{"compound": "FrGdMnSe3", "space_group": "Cmcm", "system": "Gd-155 Moessbauer spectrometry", "method": "r2SCAN+rVV10", "isomer shift against a source in SmPd3 (Gd) [mm/s]": 0.52, "quadrupole coupling (Gd) [mm/s]": 2.73, "field gradient Vzz (Gd) [×10²¹ V/m²]": 6.19, "field gradient's asymmetry (Gd)": 0.47}
{"compound": "Gd2YMg3Rh2Cu", "space_group": "Amm2", "system": "Gd-155 Moessbauer spectrometry", "method": "DFT-r2SCAN", "isomer shift against a source in SmPd3 (Gd) [mm/s]": 0.17, "quadrupole coupling (Gd) [mm/s]": 2.72, "field gradient Vzz (Gd) [×10²¹ V/m²]": 6.17, "field gradient's asymmetry (Gd)": 0.71}